Te5Se(100) surface (P2), 11.6 Å slab
functional: PBEsol+D3(BJ)
electron affinity: 4.61 eV

MgInAlO4 (R3m)
functional: PBEsol
elastic Debye temperature: 553.5 K

InGaN2 (Pmc21), (010) surface, 17.5 Å film
functional: PBEsol
surface energy: 1.56 J/m2

SbBN2 (P3m1)
functional: rev-vdW-DF2
remark: doubtful: the average over energy may be far from the value at the Fermi level itself, and can even change the other way
density of states within about 0.4 eV of the Fermi level: 0.027 states/eV per atom